crystal; symmetry; system; theory; result
B₄InN₅; R3m; -; PET-MAD-S 1.6 (machine-learned potential); formation enthalpy -0.59 eV per atom
AlAs₂Ga₂Sb; Imm2; -2.25% uniaxial strain along [100]; r2SCAN meta-GGA; lowest q = 0 optical phonon frequency ν_opt (minus sign if imaginary) 60.87 cm-1
MoS₂TaTe₂; P6̄m2; -; PBE+D3(BJ); formation enthalpy -0.73 eV per atom
GaIn₂O₆Sc; R3; -1.5% biaxial strain in the (10-10) plane; DFT (PBEsol); V/N 11.5 Å3/atom
TiVO4; -; sheet, -0.75% uniaxial strain in its plane, at right angles to a shortest lattice vector; CHGNet 0.3.0 (machine-learned potential); "E_strain 0.063 meV/atom; uniaxial stress (tension positive) -0.178 N/m"
Ga₂N₇Sc₅; R3̄m; -; DFT (PBE); theoretical lowest direct bandgap 0.933 eV
FeLa₄MnO₈; Cmmm; -; r2SCAN meta-GGA; maximum site-projected spin moment 4.320 Bohr magnetons
AlAsGaSb; R3m; -; PET-MAD-S 1.6 (machine-learned potential); lowest q = 0 optical phonon frequency ν_opt (minus sign if imaginary) 60.52 cm-1